First-principles data

ωB97X-D3(BJ) run on the gas-phase reaction Hf(CH3)2Cp2 + SiH(OSiH3)3 → HfH(CH3)2Cp + Si(OSiH3)3(cyclo[CHCHCHCHCH]), second reactant: a molecular model of a hydride; surface modeled: silica finished: Hf-H distance (new bond in the first product) = 1.88 Å, Hf-H Mayer bond order (new bond in the first product) = 0.96, Hirshfeld charge on the Hf in the first product = 0.61 e, Si-C distance (new bond in the second product) = 1.87 Å, Si-C Mayer bond order (new bond in the second product) = 0.98, Hirshfeld charge on the Si at the reaction site in the second product = 0.56 e
rev-vdW-DF2 run on surface reaction CH₃C(CH₃)NC(CH₃)(O)O_ads → CH₃C(CH₃)NC(CH₃)O_ads + O_ads on single-crystal Cu(111) (remark: not checked against measurements) finished: reaction energy (each species adsorbed separately) = -0.07 eV